Simulation summary

Within r²SCAN+rVV10, the 121Sb Mössbauer effect in tetragonal BaMgSb2 in P4/nmm is found to have a mean isomer shift against InSb of -0.12 mm/s.